Calculated properties

crystal  system  functional  remark  ¹⁷O C_Q [MHz]
reduced-density amorphous InGaZnO4 (ρ = 4.75 g cm⁻³)  O atom (bonded to 2 Ga and 1 Zn at 1.81 to 1.96 Å) (the lower in coupling of 2 such), defect-free, melt-quenched sample 5  r2SCAN with semicore states  such values missed their lab check; a learned potential made the glass; the sign means little, as η is near 1  4.94